Computed values

1. SiC (P63mc), N substituting for C at the Si-core basal-plane 90° Shockley partial, 4H polytype, Burgers vector 1/3⟨1-100⟩, line along ⟨11-20⟩, glide plane (0001), core structure: glide set, with the single-period reconstruction, one defect per 12.3 Å of line: HSE06 on r²SCAN geometries (remark: the same calculation in r2SCAN missed its lab check in Si; the clean core has a lower form, which was corrected for) defect–dislocation binding energy for q = +1, positive for attraction 0.25 eV